compound  space group  system  theory  remark  result
interstitial H at the interfaces of Si3N4 on both polar surfaces of GaN  -  5.0 Å into the amorphous Si3N4 from interface 1, the Ga face, (0001), of GaN against Si3N4, bonded to 1 N at charge +1, bonded to 1 Si at charge -1  hybrid DFT (HSE06)  one site in one model; its depth differs with its charge  net spin moment (charge state +1) 0.00 μB; length of the H atom's shortest bond, to N (charge state +1) 1.023 Å; intrinsic atomic orbital (IAO) charge of the H atom (charge state +1) 0.31 e
non-crystalline Ga-Zn oxide of metal composition Ga:Zn = 1:2  -  O atom (bonded to 2 Ga and 2 Zn; to 1 Ga and 3 Zn without the defect; 3.55 Å from the defect) at an O vacancy (charge 0; the missing O was bonded to 2 Ga and 1 Zn; nearest metals Zn at 1.5 Å, Ga at 1.9 Å, Ga at 2.4 Å, Ga at 2.9 Å and Zn at 3.2 Å)  HSE06 on r2SCAN geometries  such values missed their lab check; a learned potential made the glass; includes a lasting rearrangement of the glass  quadrupole coupling C_Q of ¹⁷O 2.79 MHz
non-crystalline In-Ga oxide of metal composition In:Ga = 3:1  -  O atom (bonded to 2 In and 1 Ga at 1.83 to 2.15 Å), defect-free, quenched sample 8  r2SCAN with semicore states  such values missed their lab check; a learned potential made the glass  quadrupole coupling C_Q of ¹⁷O 5.96 MHz
HfZrO4  Pc  F on O's site next to Ti on Hf's site, polar orthorhombic phase, Hf and Zr in alternate (001) planes, charge +2, spin 1/2, on the O site with 1 Hf and 2 Zr at a mean 2.11 Å, about C1 symmetry, nucleus: Ti with 6 O at 1.88 to 2.11 Å and 1 F at 2.44 Å, part of the defect, 2.1 Å from the atom with the most spin  PBEsol on HSE06 geometries  transition-metal guests' couplings missed their lab check; the orbital term is left out, and may be large  axial ⁴⁷Ti hyperfine coupling b (A∥ = a + 2b) 0.17 MHz
amorphous oxide with a metal composition of In:Ga:Zn = 2:1:3  -  O atom (neighbours Ga at 1.89 Å (which has 4 O), Zn at 1.95 Å (5 O), Zn at 1.96 Å (4 O), In at 2.18 Å (6 O)), defect-free, quenched sample 4, 1 eV broadening, energy scale calibrated to ZnO's measured peak  LAK with a full core hole on r2SCAN geometries  such values missed their lab check; a learned potential made the glass  onset of the O K-edge absorption (where the cross-section reaches 0.25 Mb) 532.59 eV; centroid of the O K-edge absorption (over 528 to 548 eV) 538.93 eV; peak energy of the O K-edge absorption (1st of 2 peaks) 534.7 eV; peak energy of the O K-edge absorption (2nd of 2 peaks) 537.3 eV
gas-phase reaction NiCl2 + HI → NiClI + HCl  -  -  ωB97X-D3(BJ)  -  activation entropy at 298 K and 1 bar (from separated reactants, triplet path) -113.3 J/(mol K); zero-point contribution to the activation enthalpy (from separated reactants, triplet path) -2.9 kJ/mol
reaction NH* + O* → OH* + N* on Si-terminated CoSi2(111) precovered with 5.4 SiCl per nm²  -  1.12 nm² cell  harmonic transition-state theory on RPBE//rev-vdW-DF2  a lower minimum lies just before the saddle; only an estimate, as no saddle converged  log10 of the forward rate constant in s⁻¹ (200 °C, per site at unit coverages) 7.7; log10 of the forward rate constant in s⁻¹ (300 °C, per site at unit coverages) 8.9; log10 of the forward rate constant in s⁻¹ (400 °C, per site at unit coverages) 9.7
calcium diffusion in bulk face-centered cubic rhodium  -  -  RPBE  the same calculation in r2SCAN missed its lab check  energy of the substitutional Ca above the most stable state of Ca there 0.00 eV; energy of the pair of substitutional Ca and a vacancy on Rh sites above the most stable state of Ca there 1.23 eV